1. MgZnSeS in P3m1, trigonal, electrons: HSE06+SOC Seebeck coefficient α for a doping density of 1e+18/cm³ at 900 K -421 uV/K, Seebeck coefficient α for a doping density of 1e+19/cm³ at 900 K -230 uV/K, Seebeck coefficient α for a doping density of 1e+20/cm³ at 900 K -82 uV/K
2. L12 LuAl3 in Pm-3m, electrons: HSE06+SOC Seebeck coefficient α for a doping density of 1e+18/cm³ at 900 K 1 uV/K, Seebeck coefficient α for a doping density of 1e+19/cm³ at 900 K 1 uV/K, Seebeck coefficient α for a doping density of 1e+20/cm³ at 900 K 1 uV/K, Seebeck coefficient α for a doping density of 1e+21/cm³ at 900 K 1 uV/K